Simulation summary

Calculations on an interstitial hydrogen atom in Si19Te8 (R3c) with DFT (r2SCAN) (remark: may include the filling of a band) yield an E_b of one added H atom of -1.19 eV.